According to HISS, Re incorporated on the Ti sublattice (ReTi) in rutile TiO2 (total magnetization (μB): 3 for q = 0, 4 for q = -1) (remark: the spin is unsure; depends on the cell's size; the host also self-traps holes; such values missed their lab check) has a FWHM at 0 K of the luminescence from hole capture by a centre of charge -1 of 0.64 eV.